* triclinic TlAg$_{2}$AuBr$_{6}$ (space group P1): r²SCAN+rVV10 mean Bader charge on thallium atoms 0.70 e, mean Bader charge on silver atoms 0.51 e, mean Bader charge on gold atoms 0.54 e, mean Bader charge on bromine atoms -0.38 e